- amorphous Al89Nb11 oxide: r2SCAN+rVV10 (remark: a learned potential made the glass) density 3.47 g/cc
- Sn-Ga-In-O glass (cation ratio Sn:Ga:In = 69:25:6): r2SCAN+rVV10 (remark: a learned potential made the glass) density 6.376 g/cc, Young's modulus (Y) 134.358 GPa, avg. CN of cations 5.602, average bond length 2.039 Å, formation energy relative to the pure elements -1.805 eV per atom
- TaZrYOx glass (Ta:Zr:Y = 43:43:14): r2SCAN+rVV10 (remark: a learned potential made the glass) density 6.64 g/cc
- LaHfOx glass (La:Hf = 58:42): r2SCAN+rVV10 (remark: a learned potential made the glass) density 7.42 g/cc